DFT results

CsRb3TeHI (Imm2, #44) | HSE | mean distance from Rb to its nearest neighbour: 3.145 Å